{"compound": "Au6Pd4Ni", "space_group": "C2/m", "method": "OFR2", "ρ [g/cm3]": 16.08, "total density of states (TDOS) at EF [per eV per atom]": 0.48}
{"compound": "Al2Ag3La3", "space_group": "P21/m", "method": "r2SCAN", "ρ [g/cm3]": 6.55, "E_hull (compound itself excluded from the hull) [meV atom⁻¹]": 17, "cohesive energy Ec [eV/atom]": 3.83, "total density of states (TDOS) at EF [per eV per atom]": 0.52}